Calculated properties

Task: estimate the DFT-PBEsol result for ZnHg2BeTe4 (space group No. 160).
Answer: formation energy -0.19 eV per atom

Q: What does DFT (LDA) give for Cr2Ti2HfN5 (space group No. 166) (remark: not the ground state; doubtful: it includes the strain energy of another functional's geometry)?
A: The formation energy is -1.52 eV per atom.